DFT results

Q: What does r2SCAN+rVV10 give for As1 P1 in P2₁/m, monoclinic?
A: The interband transition threshold is 1.70 eV, the absorptance averaged over the solar spectrum in the opaque limit is 68 %, the fraction of daylight transmitted by a 10-nm-thick film is 52 %, the width of the photon-energy range with hyperbolic dispersion is 0.00 eV and the mean interband ε″ (800–2500 nm) is 0.09.